At the r2SCAN+D3(BJ) level, CdSn₂ZnO₄ [Imm2] (3 GPa) shows a conduction-band effective mass of 0.77 m0.